Simulation summary

HSE06 predicts that 12.5% Ge-substituted polar orthorhombic ZrO2 (Pca21) with layer-by-layer dopant filling of adjacent cation planes normal to a (unstrained Zr28Ge4O64 supercell) (remark: not checked against measurements) has a lattice constant a of 5.244 Å, a lattice constant b of 5.029 Å and a lattice constant c of 5.078 Å.
r2SCAN predicts that an O atom (bonded to 1 In, 1 Ga and 2 Zn; 3.33 Å from the defect) at an O vacancy holding two H (charge 0; as two H on metals; the missing O was bonded to 3 Ga; nearest metals Ga at 1.8 Å, Ga at 2.0 Å, Ga at 2.4 Å, Ga at 2.8 Å and Zn at 3.2 Å) in non-crystalline In–Ga–Zn oxide with [In]:[Ga]:[Zn] = 1:4:1 (remark: not checked against measurements; a learned potential made the glass; with the core hole its sign may differ) has an initial-state O 1s binding-energy shift (relative to its element's mean in the defect-free film) of 0.65 eV and an initial-state O 1s binding-energy shift (relative to the same atom without the defect) of 0.03 eV.
scalar-relativistic r2SCAN gives an isolated system of one neutral gallium atom and one neutral zirconium atom (lowest electronic state obtained, classical binary collision, repulsive part of the potential only, gallium on zirconium at rest, incident energy in the lab frame) (remark: not checked against measurements) a nuclear stopping cross section (at 176 eV) of 369 eV Å², a nuclear stopping cross section (at 529 eV) of 677 eV Å², a nuclear stopping cross section (at 1764 eV) of 1230 eV Å² and a nuclear stopping cross section (at 5293 eV) of 1980 eV Å².
RPBE//rev-vdW-DF2 predicts that the reaction ring-C5* → CCCCC* on Ru(10-15) (ring-C5: a ring of bare carbon atoms) has an activation barrier from the adsorbed reactant of 0.19 eV.